Calculated properties

Crystal	Space group	Case	Method	Volume [Å³ per atom]
ordered FeGe₀.₅Si₀.₅	P2₁	-	DFT (r2SCAN)	11.9
MnCo₂As	Cmcm	-	DFT (r2SCAN)	13.2
MoO(OH)	Pmn2₁	-	r2SCAN+U	9.5
Ir₂Zn₃Sn₅	P2₁	-	DFT (r2SCAN)	20.6
Mo2CrSi2	P4/mbm	-	DFT (PBEsol)	13.6
Y₂TaS₅	Pnma	-	r2SCAN+rVV10	19.5
Cs₃MgInSn₃	P2₁2₁2₁	-	HSEsol	44.6
SrZnAl2S5	P212121	-	DFT (r2SCAN)	22.8
Mn₂Co₄AlSi	R3̄m	-	DFT (r2SCAN)	11.1
Ba₄CaGe	P2₁/m	-	DFT (r2SCAN)	50.0
W₆Ge	P4/mmm	-	DFT (r2SCAN)	15.7
CoPd₅Pb₂Bi₂Se₄	C2	-	DFT (PBEsol)	20.9
Ti₂VMoTe₅	P1̄	-	r2SCAN+rVV10	24.5
Ag₃ZrNbS₅	P3	spin polarisation off	r2SCAN+rVV10	21.2
NbV5Zn2	P-4m2	-	DFT (r2SCAN)	14.3
Bi₂ZnZrO₆	Cmc2₁	-	r2SCAN+rVV10	13.5
GaMo₃O₆	Ia3̄	-	r2SCAN+U	11.8
SrGePN₃	C2	-	DFT (r2SCAN)	13.5
CsPbVSe4	P212121	-	r2SCAN+rVV10	32.1
Fe4SiAs3	P63/mmc	-	DFT (r2SCAN)	14.4
TaMoCrC	P4/nmm	-	DFT (r2SCAN)	13.1
Rb₃LuNb₂O₈	P3̄m1	-	DFT (r2SCAN)	18.4
Bi₂NbO₅	P2/m	-	r2SCAN+rVV10	15.9
Fe2Ga2Ge3	P-4m2	-	DFT (r2SCAN)	17.9
Cu₂BeO₄	Pnma	-	DFT (r2SCAN)	8.8
ordered In₁.₅Al₀.₅O₃	R3̄	spin polarisation off	r2SCAN+U	11.8
Sc₆RuTe₂	P6̄2m	-	DFT (r2SCAN)	22.1
Mn₂FePt	P4/mmm	-	DFT (r2SCAN)	13.6
FeScAlVN₄	P4mm	-	DFT (r2SCAN)	9.5
Sr₂LaAlO₅	P2₁/m	spin polarisation off	r2SCAN+U	13.8
ordered Ba₀.₅Sr₁.₅Si	Pmn2₁	-	r2SCAN+rVV10	34.2
W₂Ge	P4/nmm	-	DFT (r2SCAN)	15.4